Calculated properties

the gas-phase ligand exchange SnH2(CH3)2 + SiH4 → SnH3(CH3) + SiH3CH3 by ωB97X-D3(BJ) => ΔS‡(298 K, 1 bar) relative to separated reactants on the singlet surface -144.3 J/(mol K), ΔE_ZPE (singlet TS minus separated reactants) 5.9 kJ/mol
dissociation of adsorbed SiH₃CH₃ into adsorbed SiH₂CH₃ and adsorbed H on Ni-terminated δ-Ni₂Si(100), axes ordered b < a < c, at a CH₃ precoverage of 7.6 nm⁻², surface cell area 1.05 nm² by harmonic transition-state theory on rev-vdW-DF2 (remark: this method missed its lab check on clean surfaces' barriers; the layer rearranges into a higher form than its reference, and a lower one may exist; the search may have missed a lower arrangement of the layer; getting through the layer probably has a higher barrier) => decadic logarithm of the forward rate coefficient in s⁻¹ at 200 °C 5.2, decadic logarithm of the forward rate coefficient in s⁻¹ at 300 °C 6.0, decadic logarithm of the forward rate coefficient in s⁻¹ at 400 °C 6.6, log10 of the probability of reaction per impinging gas molecule at 300 °C, provided the layer does not block it -6.9